First-principles data

r2SCAN+rVV10 run on α-cristobalite SiO2(101) with 4.9 OCH3 per nm², Br atom (bonded to C of the surface; accepting an H bond from O) of reacted HBr (split into CH3Br (with CH3 from the slab, with no bond to the surface) and H (on O)), coverage 0.61 per nm² (remark: other products may be lower) finished: bond length between adsorbate Br and surface C = 1.96 Å, r(H···A) as hydrogen-bond acceptor from O–H = 2.40 Å, height along the surface normal, measured from the adsorbate-free slab's topmost heavy atom = 0.9 Å